When rhombohedral B13P2 (space group R-3m, No. 166) is calculated with LAK (remark: doubtful: it includes the strain energy of another functional's geometry), the ΔH_f is 0.07 eV per atom. In experiments on it, the formation enthalpy is -167 kJ/mol (298 K). When tetragonal Nb2Si3C5 (space group I-4m2, No. 119) is calculated with GGA-PBEsol, the ΔH_f is 0.02 eV per atom. When tetragonal SrMgLiSi2 (space group P42/mmc, No. 131) is calculated with TM, the ΔH_f is -0.39 eV per atom. When Au4B (space group R-3m) is calculated with SCAN+rVV10 (remark: doubtful: it includes the strain energy of another functional's geometry), the ΔH_f is 0.23 eV per atom. When rhombohedral HfZrTaSe6 (space group R3, No. 146) is calculated with rev-vdW-DF2, the ΔH_f is -1.15 eV per atom. We ran SevenNet-l3i5 (machine-learned potential) on cubic LaMn2 (space group Fd-3m, No. 227) (remark: not the ground state) and found that its ΔH_f is 0.26 eV per atom. We ran r2SCAN+D3(BJ) on monoclinic C6H5FN2O2 (space group P21/c, No. 14) and found that its ΔH_f is -0.22 eV per atom. We ran r²SCAN on trigonal Sr2AlGaSn2H2 (space group P3m1, No. 156) and found that its ΔH_f is -0.55 eV per atom. We ran MACE-MPA-0 (machine-learned potential) on hexagonal Cu10AlPt (space group P-62m, No. 189) and found that its ΔH_f is -0.10 eV per atom. When orthorhombic CaYCu2Ga (space group Imm2, No. 44) is calculated with DFT-LDA (remark: doubtful: it includes the strain energy of another functional's geometry), the ΔH_f is -0.33 eV per atom. We ran GGA-PBEsol on orthorhombic La2TiGeO7 (space group Cmc21, No. 36) and found that its ΔH_f is -3.05 eV per atom. When Nb3Cr2Mo4 (space group P-3m1) is calculated with HSE, the ΔH_f is 0.28 eV per atom. When trigonal Ti3PtS8 (space group P-3m1, No. 164) is calculated with vdW-DF2, the ΔH_f is -1.22 eV per atom. When trigonal Li2SnBr6 (space group P-31m, No. 162) is calculated with vdW-DF, the ΔH_f is -1.38 eV per atom. When Ag3Sn4 (space group P-3m1) is calculated with BEEF-vdW (remark: doubtful: it includes the strain energy of another functional's geometry), the ΔH_f is 0.14 eV per atom. When HfZrV2S4Se4 (space group C2/m) is calculated with r2SCAN+rVV10 (remark: doubtful: it includes the strain energy of another functional's geometry), the ΔH_f is -1.24 eV per atom. We ran r²SCAN on rhombohedral KTlCl2 (space group R-3m, No. 166) and found that its ΔH_f is -1.69 eV per atom. When orthorhombic HfGeO4 (space group Cmmm, No. 65) is calculated with GGA-PBEsol, the ΔH_f is -2.56 eV per atom. We ran r²SCAN on Sc3Pt2In (space group P4/mmm) and found that its ΔH_f is -1.07 eV per atom. We ran HSE on Ge2H12Al2N2 (space group P21/c) (remark: doubtful: it includes the strain energy of another functional's geometry) and found that its ΔH_f is -0.11 eV per atom. When BaPtHgGa2 (space group I-4m2) is calculated with vdW-DF2 (remark: doubtful: it relaxed to a cell whose proportions differ from the given one's by over 8%), the ΔH_f is -0.49 eV per atom. When trigonal Pb5SnSe6 (space group P-3m1, No. 164) is calculated with PET-OMAD-S (machine-learned potential), the ΔH_f is -0.51 eV per atom. We ran GGA-PBEsol on hexagonal Li4Zn3 (space group P6/mmm, No. 191) and found that its ΔH_f is -0.15 eV per atom. We ran r²SCAN on hexagonal AuNi4In (space group P-6m2, No. 187) (remark: doubtful: it includes the strain energy of another functional's geometry) and found that its ΔH_f is 0.13 eV per atom.